Within r2SCAN-D4/SMD//B3LYP-D4, Si–Ge bond cleavage in SiH(GeH3)(SiH3)-GeH3 (a cluster model of SiGe) by OH⁻ in aqueous solution (3 further explicit waters, etchant at 1 mol/L, direct path with no adduct) (remark: this method missed its lab check) is found to have a Gibbs energy of the reactant complex relative to the separated reactants (25 °C) of 28.3 kJ/mol, a Gibbs energy of the first transition state relative to the separated reactants (Si-O forms, Si-Ge breaks and H transfer, 25 °C) of 66.8 kJ/mol, a Gibbs energy of the intermediate relative to the separated reactants (with the bond broken and a new group on the center, 25 °C) of 26.9 kJ/mol, a Gibbs energy of the second transition state relative to the separated reactants (H transfer, 25 °C) of 23.9 kJ/mol and a Gibbs energy of the product complex relative to the separated reactants (25 °C) of -40.5 kJ/mol.

Within rev-vdW-DF2, Al(C2H5) adsorbed on RhAl(110) exposing both Al and Rh atoms is found to have a shortest bond from adsorbate Al to surface Rh of 2.45 Å, a shortest bond from adsorbate Al to surface Al of 2.90 Å, a Al-C bond length within the adsorbate of 1.97 Å, a C-H bond length within the adsorbate of 1.10 Å and a C-C bond length within the adsorbate of 1.54 Å.

Within r2SCAN, a Zn atom (bonded to 4 O at 1.93 to 2.06 Å) (the higher in coupling of 2 such) in amorphous Ga-Zn oxide (Ga:Zn = 1:5) (defect-free, quenched sample 1) (remark: such values missed their lab check; a learned potential made the glass) is found to have a quadrupole coupling C_Q of ⁶⁷Zn of 20.8 MHz and a field-gradient asymmetry η of 0.65.

A C atom (bonded to 3 H and C; C-C 1.52 Å) of intact adsorbed acetylacetone (enol) on clean C54 TiSi2(001) surface (coverage 0.64 per nm²) was studied in RPBE ΔSCF on r2SCAN+rVV10 geometries (remark: not checked against measurements; the thin slab distorts; the surface is metastable, as it has a lower form), where its core-level C 1s binding-energy shift (relative to C bonded to 3 H and C in gaseous Hacac, 1.49 Å from its heavy neighbour, after adding the adsorbate-free surface's work function) equals -2.26 eV.